Calculated properties

Within PBEsol, AgZn2GaSe4 [I-42m] is found to have a lowest zone-centre optic mode frequency (negative when imaginary) of 44.70 cm⁻¹, a direction-averaged lattice contribution to the thermal conductivity at 300 K of 3.887 W/(m·K), an in-plane (⊥ c) lattice thermal conductivity at 300 K of 3.952 W/(m·K), a κL along the c axis at 300 K of 3.756 W/(m·K) and a κl,avg (300 K, no isotope scattering) of 3.929 W/(m·K).

Within PBEsol, MgLiNaTe₂ [P3m1] is found to have a lowest zone-centre optic mode frequency (negative when imaginary) of 57.51 cm⁻¹, a mean clamped-ion dielectric constant of 5.509 and a directionally averaged long-wavelength refractive index of 2.347.

Within PET-OMat-S (machine-learned potential), Sn₃Ag₂Au₂Ba₂Ge [C2] is found to have a G_VRH of 19.29 GPa, a Young's modulus (Voigt–Reuss–Hill average) of 51.49 GPa, a highest zone-center phonon frequency of the computed cell of 180.1 cm⁻¹, a ν_VRH of 0.335, a longitudinal wave speed cL in a polycrystal of 3.076 km s⁻¹ and a transverse wave speed cT in a polycrystalline solid of 1.533 km s⁻¹.

ScRbTe₂ [R3̄m] (-0.5% uniaxial strain along [1-100]) was studied in r2SCAN, where its total (electronic + ionic) dielectric constant equals 13.8.

GaIr₂Mg [P4/mmm] was studied in PET-OMat-S (machine-learned potential), where its K0 equals 187 GPa.

Within DD-r²SCANH, Cs2ThCl4Br2 [C2/m] is found to have a calculated Eg of 7.68 eV.

CuTi₅ [Cmmm] was studied in PBEsol, where its heat of formation equals 0.02 eV atom⁻¹.

Within HSE06, ZrTa₂N₃ [P6₃/mmc] is found to have a heat of formation of -1.10 eV atom⁻¹.

Sc4Se3STe2 [C2] (+1% biaxial strain in the (010) plane) was studied in PBEsol (remark: without LO-TO splitting), where its maximum zone-center phonon frequency (no LO-TO splitting) equals 288 cm⁻¹.

Within PBEsol, Nb₂SrBa₃O₉ [P3̄m1] (-1.2% biaxial strain in the (0001) plane) is found to have a calculated Eg of 3.10 eV.

Sc2ZrNbGe2 [P-4m2] was studied in MACE-MPA-0 (machine-learned potential), where its heat of formation equals -0.67 eV atom⁻¹.

ZnCa [Cmcm] was studied in r2SCAN, where its cell volume per atom equals 26.1 Å³/atom.